| compound | case | method | remark | result |
|---|---|---|---|---|
| amorphous MoSi (atomic ratio Mo:Si = 60:40) | - | DFT-r2SCAN | a learned potential made the glass; this method failed its lab check | total thermal conductivity (100 K) 1.94 W/(m K); total thermal conductivity (150 K) 2.75 W/(m K); total thermal conductivity (200 K) 3.51 W/(m K); total thermal conductivity (250 K) 4.24 W/(m K); total thermal conductivity (400 K) 6.44 W/(m K); total thermal conductivity (500 K) 7.91 W/(m K) |
| amorphous lanthanum tantalum hafnium bismuth oxide (Ta/(La+Ta+Hf+Bi) = 0.19, Hf/(La+Ta+Hf+Bi) = 0.17, Bi/(La+Ta+Hf+Bi) = 0.14) | - | r2SCAN+rVV10 | a learned potential made the glass | Cahill-Pohl minimum thermal conductivity at 300 K 0.69 W/(m K); Cahill-Pohl minimum thermal conductivity at high temperature 0.73 W/(m K); longitudinal speed of sound 4.05 km/s; transverse speed of sound 2.03 km/s |
| amorphous Si50Mg28Sc22 oxynitride with 17% N | - | DFT-r2SCAN | a learned potential made the glass | calculated gap with tail states 3.214 eV |
| amorphous IZO (Zn:In = 63:37) | - | r2SCAN with HSE06's shift | a learned potential made the glass | refractive index at 633 nm 2.157 |
| amorphous titanium zirconium silicon oxide (Ti$_{0.65}$Zr$_{0.27}$Si$_{0.08}$O$_{2}$) | - | r2SCAN+rVV10 | a learned potential made the glass | density 4.32 g/cm³ |
| amorphous Ge–Te–Se (24 at.% Ge, 21 at.% Te and 55 at.% Se) | - | r2SCAN+rVV10 | a learned potential made the glass; this method failed its lab check; its conductivities tend to be low | Allen-Feldman thermal conductivity at 300 K 0.130 W/(m K); thermal diffusivity at 300 K 0.106 mm²/s |
| amorphous titanium barium tantalum oxide (Ba/(Ti+Ba+Ta) = 0.24, Ta/(Ti+Ba+Ta) = 0.17) | - | DFT-r2SCAN | a learned potential made the glass | static dielectric constant 22.643 |
| amorphous Ge–As–Te–Se (26 at.% Ge, 22 at.% As, 33.8 at.% Te and 18.2 at.% Se) | - | r2SCAN+D3 | a learned potential made the glass | calculated gap without tail states 1.109 eV |
| amorphous tantalum silicon niobium oxide (Si/(Ta+Si+Nb) = 0.15, Nb/(Ta+Si+Nb) = 0.05) | - | DFT-r2SCAN | a learned potential made the glass | static dielectric constant 14.681 |
| amorphous SiO (atomic ratio Si:O = 33.3:66.7) | vanadium-for-silicon substitution, avg. over sites | DFT-HSE06 | this method missed its lab check; a learned potential made the glass; HSE06 spreads holes too much in silica | vertical level above valence band (charge -1 to 0) 3.51 eV; vertical level below conduction band (charge -1 to 0) 3.99 eV; vertical level above valence band (charge -2 to -1) 6.24 eV; vertical level below conduction band (charge -2 to -1) 1.25 eV |
| amorphous Si43H36N21 at 2.066 g/cm³ | - | DFT-r2SCAN | a learned potential made the glass | static dielectric constant 7.811 |
| W–Cu–Fe glass (58 at.% W, 25 at.% Cu and 17 at.% Fe) | - | DFT-r2SCAN | a learned potential made the glass; some cells are partly ordered | harmonic heat capacity (100 K) 0.125 J/(g K); harmonic heat capacity (150 K) 0.154 J/(g K); harmonic heat capacity (200 K) 0.168 J/(g K); harmonic heat capacity (250 K) 0.175 J/(g K); harmonic heat capacity (300 K) 0.179 J/(g K); harmonic heat capacity (400 K) 0.183 J/(g K) |
| amorphous Ag–Si–S (8 at.% Ag, 29 at.% Si and 63 at.% S) | - | r2SCAN+rVV10 | a learned potential made the glass; this method failed its lab check; its conductivities tend to be low | Allen-Feldman thermal conductivity (600 K) 0.322 W/(m K) |
| amorphous TiO (atomic ratio Ti:O = 33.3:66.7) | molybdenum-for-titanium substitution, average over sites, Fermi level at the valence band maximum, elemental references bcc Mo and ω-phase Ti | DFT-r2SCAN | the same calculation in HSE06 failed its lab check; a learned potential made the glass | formation energy (charge +2) -0.55 eV; formation energy (charge +1) 1.65 eV; formation energy (charge 0) 4.26 eV; formation energy (charge -1) 7.19 eV |
| amorphous AlHfO (atomic ratio Al:Hf:O = 25:12.5:62.5) | tin-for-hafnium substitution | DFT-HSE06 | this method missed its lab check; a learned potential made the glass | standard deviation over sites of the vertical level above valence band (charge 0 to -1) 0.04 eV; standard deviation over sites of the vertical level above valence band (charge -1 to 0) 0.17 eV; standard deviation over sites of the vertical level above valence band (charge -1 to -2) 0.12 eV; standard deviation over sites of the vertical level above valence band (charge -2 to -1) 0.54 eV |
| amorphous GeO (atomic ratio Ge:O = 33.3:66.7) | chlorine-for-oxygen substitution | DFT-HSE06 | this method failed its lab check; a learned potential made the glass; the carrier often lies away from the defect | standard deviation over sites of the transition level above valence band (+1/0) 0.26 eV; standard deviation over sites of the transition level above valence band (0/-1) 0.25 eV; standard deviation over sites of the transition level above valence band (+1/-1) 0.20 eV |
| amorphous Ge26Se61S13 | - | r2SCAN with HSE06's shift | a learned potential made the glass | refractive index at 1550 nm 2.377 |
| amorphous aluminum lead silicon tellurium oxide (Al/(Al+Pb+Si+Te) = 0.25, Pb/(Al+Pb+Si+Te) = 0.16, Si/(Al+Pb+Si+Te) = 0.07) | - | DFT-r2SCAN | a learned potential made the glass | static dielectric constant 15.502 |
| amorphous indium gallium germanium oxide (Ga/(In+Ga+Ge) = 0.28, Ge/(In+Ga+Ge) = 0.27) | - | r2SCAN+rVV10 | a learned potential made the glass | density 5.76 g/cm³ |
| amorphous Si54Al46 oxide | - | r2SCAN+rVV10 | a learned potential made the glass; this method failed its lab check; its conductivities tend to be low | Allen-Feldman thermal conductivity (600 K) 1.22 W/(m K) |
| amorphous Ge34Se46Te20 | - | r2SCAN+rVV10 | a learned potential made the glass | density 4.60 g/cm³ |
| amorphous Ge–Sb–Se (10 at.% Ge, 11 at.% Sb and 79 at.% Se) | - | r2SCAN+rVV10 | a learned potential made the glass; this method failed its lab check; its conductivities tend to be low | Allen-Feldman thermal conductivity (100 K) 0.123 W/(m K); Allen-Feldman thermal conductivity (150 K) 0.129 W/(m K); Allen-Feldman thermal conductivity (200 K) 0.131 W/(m K); Allen-Feldman thermal conductivity (250 K) 0.132 W/(m K); Allen-Feldman thermal conductivity (400 K) 0.133 W/(m K); Allen-Feldman thermal conductivity (500 K) 0.134 W/(m K) |
| amorphous Al54Zr24Sc22 oxynitride with 23% N | - | r2SCAN with HSE06's shift | a learned potential made the glass | calculated Tauc gap 4.006 eV; refractive index at 633 nm 2.058 |
| amorphous Zn-doped In$_{2}$O$_{3}$ (21 cation % Zn) | - | r2SCAN+rVV10 | a learned potential made the glass | density 6.77 g/cm³ |
| amorphous SiNO (atomic ratio Si:N:O = 40:40:20) | yttrium-for-silicon substitution | DFT-HSE06 | this method missed its lab check in oxides; a learned potential made the glass | standard deviation over sites of the vertical level above valence band (charge 0 to -1) 0.38 eV |
| amorphous AlSiON (23.4 at.% Al, 17.7 at.% Si, 36 at.% O and 23 at.% N) | - | DFT-r2SCAN | a learned potential made the glass | formation energy -2.235 eV/atom |
| amorphous Hf54La46 oxynitride with 33% N | - | r2SCAN+rVV10 | a learned potential made the glass | mean Born charge (Hf) 4.44 e; mean Born charge (La) 4.19 e; mean Born charge (N) -3.18 e; mean Born charge (O) -2.69 e |
| amorphous Ge28Te45S17Se10 | - | r2SCAN+rVV10 | a learned potential made the glass; this method failed its lab check; its conductivities tend to be low | Allen-Feldman thermal conductivity at 300 K 0.128 W/(m K); thermal diffusivity at 300 K 0.105 mm²/s |
| amorphous AlSiON (31.6 at.% Al, 11.1 at.% Si, 32.7 at.% O and 24.6 at.% N) | - | r2SCAN+rVV10 | a learned potential made the glass | electronic dielectric constant 3.33; static dielectric constant 8.37 |
| Co–B–P glass (74 at.% Co, 20 at.% B and 6 at.% P) | - | DFT-r2SCAN | a learned potential made the glass | density 8.13 g/cm³ |
| hydrogenated amorphous silicon, with 10% H | holes trapped by the film itself | DFT-HSE06 | this method failed its lab check in oxides; a learned potential made the glass | standard deviation over sites of the transition level above valence band (+1/0) 0.11 eV |
| amorphous Hf85Si15 oxynitride with 50% N | - | r2SCAN+rVV10 | a learned potential made the glass | electronic dielectric constant 5.66; static dielectric constant 24.6 |